First-principles data

According to DFT-PBE, ordered AlP₀.₅Sb₀.₅ (R3m) (-1% uniaxial strain along [0001]) has a mean transverse strain of 0.216 %.
According to PBEsol+D3(BJ), cubic boron nitride has a shear modulus (Hill average) of 395.6 GPa, a Young's modulus (Hill average) of 888.3 GPa, an elastic constant C11 of 803.1 GPa, an elastic constant C12 of 187.0 GPa and an elastic constant C44 of 467.8 GPa. As measured, BN (F-43m) has a shear modulus of 405 GPa (cubic, polycrystal, 298 K, binderless sintered, grain size 2-12 um), a Young's modulus of 850 GPa (cubic, ceramic, 298 K), a C11 of 820 GPa (cubic, 298 K), a C12 of 190 GPa (cubic, 298 K) and a C44 of 480 GPa (cubic).
At the AM05 level, C₂TlV (R3m) (remark: doubtful) shows a hole mass (harmonic mean over directions) of 0.585 m_e.
According to SevenNet-l3i5 (machine-learned potential), HfO₆Sn₂Zr (P4/mmm) (remark: without LO-TO splitting) has a top optical phonon of 744 cm⁻¹.
According to DFT-PBE, copper peroxide (Cmcm) (remark: doubtful: it includes the strain energy of another functional's geometry) has an energy of formation of -0.03 eV per atom.
According to PET-OMat-S (machine-learned potential), titanium orthosilicate (Cmmm) (+1.6% biaxial strain in the (010) plane) has a volume of 9.6 Å³ per atom.
At the MACE-MPA-0 (machine-learned potential) level, Fe2CoPt3Ni2 (Pmm2) (+1.5% biaxial strain in the (001) plane) shows a volume of 13.4 Å³ per atom.
At the DFT-PBEsol level, L10 CoPt (P4/mmm) shows a Drude plasma energy (along c) of 6.614 eV, a resistivity times mean free path, ρλ (mean over directions) of 5.965 10⁻¹⁶ Ω m², a resistivity times mean free path, ρλ (in the basal plane) of 5.617 10⁻¹⁶ Ω m² and a resistivity times mean free path, ρλ (along c) of 6.808 10⁻¹⁶ Ω m².
At the DFT (r2SCAN) level, Al₅InN₆ (Cm) shows a calculated band gap of 3.19 eV.
At the DFT-PBEsol level, alpha-lead orthovanadate shows an energy of formation of -1.96 eV per atom. Measurements on Pb3V2O8 (P21/c) find a formation enthalpy of -567.7 kcal/mol (powder, 298.15 K, from the elements, solution calorimetry).
At the HSE06@PBE level, Ge₃N₈Si₂Sn (Pm) (+1.6% uniaxial strain along [100]) shows a calculated band gap of 3.54 eV.
According to PBE+U, HfO₈TiZr₂ (Pm) (+3.6% shear strain between [010] and [100]) has a calculated band gap of 2.73 eV.
According to WC, NiRuSi₂Ti₂ (P2₁/m) has a density of states within about 0.4 eV of the Fermi level of 0.708 states/eV per atom.
At the DFT-PBEsol level, Al₂GaP₂Sb (P3m1) shows a density of 3.683 g/cm³, a mean distance to the nearest neighbour of 2.410 Å, a lattice constant a of 4.016 Å, a lattice constant c of 9.923 Å and a mean distance from the Sb site to its 4 nearest neighbours of 2.590 Å.
According to DFT-PBE, Na8InHg3Pb4 (P-6m2) (+3% biaxial strain in the (0001) plane) has a volume of 32.0 Å³ per atom.
According to DFT-PBE, B₄Co₁₁Nd₃ (P6/mmm) has an energy of formation of -0.28 eV per atom.